At the rev-vdW-DF2 level, an ordered monolayer of the carboxylic acid C9H18O2 (R-COOH → RCOO* + H*, R = octyl, H* on a surface anion) on unmodified WO3(001) in the monoclinic phase (surface density 1.84 molecules per nm², 1 in each cell) (remark: this kind of calculation missed its lab check; such tilts were far too large; protons moved, so the layer isn't quite the equation's product) shows an inclination of the molecular tails to the surface normal of 72 degrees.
According to r2SCAN-D4//ωB97X-D3(BJ), the gas-phase dissociative ionization e⁻ + tBuBr → CH3CBr(CH2)CH3 + H⁺ + 2 e⁻ (parent molecule: tert-butyl bromide) has a 0 K thermochemical threshold energy of 17.58 eV.
At the PBE0-D3(BJ) on r2SCAN+rVV10 geometries level, the reaction Si-O + HF → Si-F + H-O of one molecule with one Si-O bond in SiOₓ (amorphous, x = 1.5, cell formula Si44O66) (single typical site: bond length 1.64 Å, Si under attack with 4 O neighbors, departing O with 2 Si neighbors and a bond angle of 124°) (remark: not checked against measurements; the glass is a bond-switching model) shows a pre-reactive complex energy relative to the separated reactants (free molecule and empty glass) of -0.43 eV.
At the r2SCAN+rVV10 level, Mo/Ag(100) (single adatom) shows a closest Ag separation at the energetically most favourable adsorption site of 2.84 Å, an elevation above the unadsorbed surface's outermost atom at the energetically lowest site of 1.92 Å, an atoms-in-molecules (AIM) charge at the lowest-energy site of 0.39 e and a magnitude of the adatom's Hirshfeld magnetic moment (spin only) at the lowest-energy site of 4.47 μB.
According to rev-vdW-DF2//r2SCAN+rVV10, CF2 adsorbed on bare monoclinic ZrO2(-111) (coverage 0.75 per nm², reacted: split into CF (on O and Zr) and F (on Zr), 1 C-F bond opened) (remark: not checked against measurements; other products may be lower) has an energy of reactive adsorption from the gas phase, negative for exothermic adsorption of -3.05 eV.
At the DFT-LDA level, vacancy-compensated B-doped Pca2₁ Hf0.5Zr0.5O2, B on 12.5% of cation sites and vacancies on 3.12% of O sites (zero stress, single Hf14Zr14B4O62 SQS, lowest-energy unconstrained switching path found, 32 f.u. reversed) (remark: not checked against measurements) shows a polarization switching barrier of 62.5 meV per formula unit.
According to r2SCAN+rVV10, one W adatom on unsupported graphene with a four-atom hole (a C and its three first neighbours) whose 6 dangling bonds are each passivated by one H (activated state for permeation through the membrane) has an energy required to deform the sheet of 1.90 eV.
According to r2SCAN+rVV10, the reaction SiH2Cl* → SiH2* + Cl* (decomposition of an adsorbed fragment; the group's Cl moves to a surface Si atom that is three or more bonds from its site, and its Si atom bonds to a surface Si atom that is two bonds from its site) at the two atoms of one dimer (Si-SiH2Cl and Si-Cl) on otherwise clean Si(001)-(2×1) with one subsurface P atom directly below the reaction site (in-plane supercell area 2.36 nm²) (remark: this method missed its lab check on barriers; a state with two lone dangling bonds may have a lower, spin-polarized form) has an Ea of 0.46 eV.
According to PBEsol on rescaled r2SCAN geometries, the bound S–vacancy pair, with the vacancy on the Ni site, in nickel monosilicide (#62) (remark: not checked against measurements) has a log₁₀ cv for 50% S trapping at 100 °C (cv in vacancies per host atom) of -27.5, a log₁₀ cv for 50% S trapping at 400 °C (cv in vacancies per host atom) of -15.4 and a log₁₀ cv for 50% S trapping at 800 °C (cv in vacancies per host atom) of -9.8.
At the RPBE//rev-vdW-DF2 level, the reaction Ru(acac)2(CO)2* → Ru(CH3C(O)CHC(CH2)O)(acac)(CO)2* + H* on Ru(0001) precovered with 5.0 H per nm² (1.59 nm² cell, acac: acetylacetonate) (remark: the search may have missed a lower arrangement of the layer; any barrier to entering the layer is left out) shows a transition-state level on the energy profile, with the gas-phase reactant as zero of 0.80 eV.
According to DFT (PBEsol), Rh2Ge (#62) (crystal structure from r2SCAN, cell edges b, a, c in order of increasing length) has a resistivity–mean free path product for transport along a, constant-λ approximation of 14.7 ×10⁻¹⁶ Ω m², a ρ₀λ product along b (constant mean free path approximation) of 15.7 ×10⁻¹⁶ Ω m², a ρ₀λ product along c (constant mean free path approximation) of 12.4 ×10⁻¹⁶ Ω m² and a resistivity-mean free path product ρλ in the constant-λ approximation (from the orientationally averaged conductivity) of 14.1 ×10⁻¹⁶ Ω m².
At the HSE06 (partly with r2SCAN force constants) + T-matrix and Boltzmann transport level, substitutional B on the Be site (B(Be)) in wurtzite beryllium oxide (#186) (defect charge -1, B in a relaxed off-site position, scattering by free carriers excluded, 1e20 defects per cm³, mean over crystal directions) (remark: the same calculation in r2SCAN missed its lab check on dopants that give free carriers; the defect's scattering is probably a little low) shows a κph at 300 K for a 20 nm phonon-boundary scattering length of 40.3 W/m-K, a κph at 300 K for a 100 nm phonon-boundary scattering length of 77.2 W/m-K and a κph at 300 K for a 1000 nm phonon-boundary scattering length of 113 W/m-K.
According to r2SCAN+rVV10 on rescaled r2SCAN geometries, N trapped at a vacancy of Al in CuAl2 (I4/mcm) (N next to 4 Al, including the vacancy's formation, N taken from N2 gas, removed Al referred to the pure element) (remark: not checked against measurements) has a solution energy without ZPE correction of -0.37 eV and a ΔE_sol (with r2SCAN ZPE correction) of -0.35 eV.
According to RPBE//rev-vdW-DF2, cyclo[CH2CH2CHCHCH] adsorbed on Si-terminated Mo3Si(110) (remark: the same calculation in rev-vdW-DF2 missed its lab check) has a ΔE_form (ref. CH4(g) and H2(g)) of 5.87 eV.
At the HISS level, a Ga dangling bond (backed by two As and one O) with added H near the interface of Al2O3 on Ga-terminated GaAs(001) (0.5 Å deep in GaAs, measured from interface 2, its cation-terminated (001) bottom face adjoining Al2O3) (remark: one site in one model; a lower structure may be missing; not checked against measurements) shows an energy gain on capture of a free H atom (positive if bound) without change of the charge state 0 of 3.34 eV, a H binding energy Eb (free-atom reference, EF at the GaAs VBM, positive = bound) of 2.29 eV, a H binding energy relative to the gas-phase atom (positive when bound, EF midway between the VBM and CBM of GaAs) of 3.10 eV and a BE w.r.t. free H atom (positive = bound, EF at GaAs CB edge) of 3.06 eV.
At the rev-vdW-DF2 level, Si(CH3)2(OH) adsorbed on Mo(110) shows a net Bader charge of the adsorbate of -0.34 e, a change in work function due to adsorption of one adsorbate per 1.12 nm² of -0.71 eV and a wavenumber of the stiffest harmonic adsorbate mode of 3614 cm⁻¹.
According to r2SCAN meta-GGA, rock salt Al0.75Sc0.25N with Be on 6.25% of the cation sites and compensating vacancies on 2.08% of the N sites (stress-free, one quasi-random Al33Sc12Be3N47 cell) (remark: not checked against measurements) has an a of 4.177 Å.
At the ωB97X-D3(BJ) level, gaseous SiHI2⁻ (singlet, anion of: diiodosilyl radical) shows a vibrational zero-point energy of 0.253 eV.
At the r2SCAN+rVV10//rev-vdW-DF2 level, the reaction Al(CH3)2* + TiF4* → Al(CH3)2F* + TiF3* on Al-terminated Al3Ti(110) (remark: this method puts whole depositions too far uphill; may include the slab's own magnetism) shows a ΔE_rxn (species adsorbed separately) of 0.33 eV.
At the transition-state theory on r2SCAN+rVV10 level, the reaction [C5H7O2]* + Mo(NMe2)4 → NMe2* + [C5H7O2]Mo(NMe2)3* (Mo(NMe2)4 = tetrakis(dimethylamido)molybdenum) at a full inhibitor layer of acetylacetone (enol) (bound by Hacac → C5H7O2* + ½ H2; 2.7 per nm²) on W(110) (clean surface) (cell footprint 1.48 nm², gas pressure set to 10 Pa) (remark: not checked against measurements; from a constrained structure, not a true saddle; with estimated vibrations) shows a log10 of the prefactor of the reaction from the adsorbed state in s⁻¹ at 250 °C of 8.6 and a log10 of the rate constant from the adsorbed state in s⁻¹ at 250 °C of -32.7.
At the CCSD(T)//ωB97X-D3(BJ) level, the gas-phase dissociative ionization e⁻ + SiCl2(SMe2) → SiCl(SMe2) + Cl⁺ + 2 e⁻ (remark: not checked against measurements) shows a 0 K thermochemical threshold energy of 17.15 eV.
According to LC-ωPBE-D3(BJ)/SMD//B3LYP-D4 with no outer waters, the aqueous conversion of [Si(C2H4NO2)(OH)5]²⁻ (octahedral, singlet, ligand bound by 1 amine N) to [SiO2(C2H4NO2)(OH)]²⁻ (tetrahedral, singlet, ligand bound by 1 amine N) (balanced by liquid water; ligand, in any protonation state: glycinate) (remark: not checked against measurements) has a standard-state Gibbs free energy change (25 °C) of 2.1 kJ/mol.
At the HSE06 hybrid DFT level, a Si_2O≡Si• defect near the interface of the Al-doped HfO2/SiO2/Si(001) stack (at a depth of 0.6 Å in Si, measured from interface 1 between its upper (001) face and SiO2) (remark: one site in one model; this method failed its lab check) shows an optical (vertical) transition level ε_opt(+1→0) above the valence band edge of Si of 0.79 eV, a lattice relaxation energy following the vertical +1 → 0 transition of 0.49 eV, an optical (vertical) transition level ε_opt(0→+1) above the valence band edge of Si of -0.24 eV, a lattice relaxation energy following the vertical 0 → +1 transition of 0.54 eV and a mass-weighted distortion ΔQ (+1/0) of 3.2 amu^½ Å.
According to LC-ωPBE-D3(BJ)/SMD//B3LYP-D4, the rupture of the Si–N linkage upon HF2⁻ attack on Si(NHSiH3)2(OH)–NHSiH3 (a molecular model of silicon nitride) in aqueous media (associative pathway, 3 additional explicit waters, etchant concentration 1 mol/L) (remark: this method missed its lab check; the change with temperature is unreliable; ωB97M-V's Si-N barriers are far below those from measured etch rates) has a log₁₀(k_TST/s⁻¹) per bond (80 °C, [etchant] = 1 M) of 2.1.
According to rev-vdW-DF2, atomic N adsorbed on Ni-terminated δ-Ni2Si(100) (axes b < a < c) has a net Bader charge of the adsorbate of -1.41 e, a change in work function due to adsorption of one adsorbate per 1.05 nm² of 0.10 eV and a wavenumber of the stiffest harmonic adsorbate mode of 558 cm⁻¹.
At the ωB97M-V//ωB97X-D3(BJ) level, gaseous GaMe2(NSi2H6) (name: (disilylamido)dimethylgallium) shows a vertical ionization potential of 9.34 eV.
At the RPBE//r2SCAN+rVV10 level, the reaction O-MoOCl3* + H2S → O-MoOCl2(SH)* + HCl (co-reactant's ligand exchange; following O-H* + MoOCl4 → O-MoOCl3* + HCl; the grafted Mo is bonded to one O of the surface) on hydroxylated α-cristobalite SiO2(101) with 4.9 single silanols per nm² (in-plane supercell area 1.63 nm²) (remark: not checked against measurements) shows an adsorption energy prior to reaction, negative for binding of -0.12 eV, a reaction energy with both reactants and products at infinite separation of 0.20 eV, a reaction energy ΔE, separated reactants → separated products, at the most favorable site found of 0.18 eV, a reaction energy excluding product desorption (separated reactants to adsorbed products) of 0.08 eV and an energy needed to release the adsorbed product into the gas phase of 0.13 eV.
According to r2SCAN meta-GGA, an In atom (bonded to 4 O and 1 H; to 5 O without the defect; 1.94 Å from the defect) at an O vacancy holding one H (charge +1; as H on metal; the missing O was bonded to 3 In and 1 Zn; nearest metals Zn at 1.9 Å, In at 2.1 Å, In at 2.5 Å, In at 2.6 Å and Zn at 3.5 Å) in amorphous In-Ga-Zn oxide (In:Ga:Zn = 2:1:1) (remark: not checked against measurements; a learned potential made the glass; without the cell's charged background, about 0.2 eV higher per unit of positive charge; with the core hole its sign may differ) has an initial-state ΔBE(In 1s) vs. the In mean in the defect-free film of 0.44 eV and a change in the atom's initial-state In 1s binding energy on introducing the defect of 0.47 eV.
At the rev-vdW-DF2 level, CH3C(C)CH(ads) → CH3C(C)C(ads) + H(ads) on the Ir(111) surface (remark: this method missed its lab check) shows a forward activation barrier from the adsorbed reactant of 0.85 eV.
According to rev-vdW-DF2//r2SCAN+rVV10, the etch step (*N)2SiF2 + CF4(g) → (*N)SiF3 + *N(CF3) (CF4 breaking the Si-N back bond; once the site has reacted with 1 HF) on amorphous Si3N4 terminated with 4.3 F atoms and 4.3 NH groups per nm² (Si site with initial bond lengths Si-F 1.58, 1.58 Å and Si-N 1.72, 1.74 Å, breaking the 1.72 Å bond, 1.16 nm² cell) (remark: r2SCAN+rVV10 missed its lab check on barriers; its edge-sharing tetrahedra may be unusually reactive; one patch of a glass that a learned potential made; one site of one small amorphous model; the surface is metastable, as it has a lower form) has a reaction barrier measured from the adsorbed initial state of 3.31 eV, a saddle-point energy relative to the separated-reactant asymptote of 3.04 eV, a reverse barrier of 3.81 eV and an overall energy barrier (largest rise from any state to a later one) of 3.31 eV.
According to DFT (PBEsol), tetragonal (P42/nmc) ZrO2 with Sn on 18.8% of the cation sites (stress-free, one quasi-random Zr26Sn6O64 cell) (remark: the same calculation in r2SCAN+rVV10 missed its lab check) has an energy relative to the polar orthorhombic Pca2_1 phase of 20.1 meV per formula unit.
At the LDA on r2SCAN+rVV10 geometries level, Si in place of Zr at the 180° domain wall on (100) in polar orthorhombic (Pca21) ZrO2 (with the tetragonal pattern reversed and the polar layers in register, charge 0, defect at (0, 0, 0) of the non-polar parent's cell, one defect per 51 Å² of wall, wall moving with oxygen crossing the cation plane) (remark: not checked against measurements; the defect partly reverses its neighbours; the wall slides freely from some places; a well on the path isn't counted) shows an overall activation energy for the domain wall to cross the defect, easier direction of 0.698 eV and a highest overall energy barrier for domain-wall motion past the defect in the harder direction of 0.724 eV.